We ran r2SCAN on Zr5RuSb3 (P63/mcm) and found that its theoretical VBM–CBM gap is 0.00 eV.
When LiSi3CN3 (Cmc21) is calculated with HSE06, the theoretical VBM–CBM gap is 5.00 eV.
When B2AsP (Pca21) is calculated with HSE06, the theoretical VBM–CBM gap is 1.97 eV.
When La23PdO24(O2)12 (Pm) is calculated with HSE06, the theoretical VBM–CBM gap is 1.41 eV.
We ran r2SCAN+U on MnAs2O4 (P21/c) and found that its theoretical VBM–CBM gap is 3.95 eV.
We ran HSE06 on Gd16MnSi7O40 (P1) and found that its theoretical VBM–CBM gap is 2.90 eV.
We ran DD-r2SCANH with spin-orbit coupling on BaBr2F8 (I-4) and found that its theoretical VBM–CBM gap is 7.70 eV.
When PdSn7Si16O48 (P2) is calculated with HSE06, the theoretical VBM–CBM gap is 3.35 eV.
When NaMgAuSnO4 (P21/c) is calculated with HSE06, the theoretical VBM–CBM gap is 1.66 eV.
When OsGa2 (I4/mmm) is calculated with r2SCAN, the theoretical VBM–CBM gap is 0.00 eV.
We ran r2SCAN on HfZr2Al12C12 (P-3m1) and found that its theoretical VBM–CBM gap is 0.00 eV.
When Cd27Be6Ga2S35 (P1) is calculated with r2SCANh, the theoretical VBM–CBM gap is 0.95 eV.
When Pt3Sn (P-6m2) is calculated with r2SCAN, the theoretical VBM–CBM gap is 0.00 eV.
When ScZr2Co4Ge2Si2 (Immm) is calculated with r2SCAN, the theoretical VBM–CBM gap is 0.00 eV.
We ran HSE06 on Al4Ge3O12 (P2/m) and found that its theoretical VBM–CBM gap is 4.79 eV.
We ran HSE06 on CsTeO3F (P21/c) and found that its theoretical VBM–CBM gap is 4.51 eV.
When ordered Ta0.5Nb1.5O3 (R-3) is calculated with HSE06, the theoretical VBM–CBM gap is 0.97 eV.
We ran r2SCAN on AgSc3S4Cl2 (P1) and found that its theoretical VBM–CBM gap is 1.84 eV.
We ran r2SCAN on Ti8Re2Os7Si2 (I4/mmm) and found that its theoretical VBM–CBM gap is 0.00 eV.
When BaSrZrO4 (Pnma) is calculated with HSE06, the theoretical VBM–CBM gap is 4.78 eV.
When GdY2Sc3O6(O2)3 (Cm) is calculated with r2SCAN, the theoretical VBM–CBM gap is 3.98 eV.
We ran HSE06 on LiCuZnTe2 (P-4m2) and found that its theoretical VBM–CBM gap is 1.70 eV.
When Li2UN2 (P-3m1) is calculated with r2SCAN+D4, the theoretical VBM–CBM gap is 0.00 eV.
We ran r2SCAN on Mg6ScZr5N12 (P2/m) and found that its theoretical VBM–CBM gap is 0.00 eV.